DFT results

NbNi2 (Immm) by GGA-PBEsol => bulk modulus 218 GPa
SnGe3Si (Imm2) by PET-OMAD-S (machine-learned potential) => bulk modulus 61 GPa
Ta2Zr2Ru (I4/mmm) by MACE-MPA-0 (machine-learned potential) => bulk modulus 122 GPa
MnZn3Se4 (P-43m) by MACE-MPA-0 (machine-learned potential) => bulk modulus 27 GPa
TiW$_2$Ta$_3$ (#156) by PET-MAD-S 1.6 (machine-learned potential) => bulk modulus 164 GPa
RbKCa2P2 (P4mm) by GGA-PBEsol => bulk modulus 26 GPa
ScY$_3$C$_2$S$_2$ (#156) by PET-OMat-S (machine-learned potential) => bulk modulus 108 GPa
VTi$_3$Hf$_2$N$_6$ (#164) by GGA-PBEsol => bulk modulus 291 GPa